DFT results

Formula; Method; Result
monolayer PtSTe stacked on monolayer phosphorene; r2SCAN+rVV10 with HSE06 band edges; conduction-band edge of PtSTe above that of phosphorene -0.027 eV
monolayer BiTeCl stacked on monolayer MoS2; r2SCAN+rVV10 with HSE06 band edges; conduction-band edge of BiTeCl above that of MoS2 -1.657 eV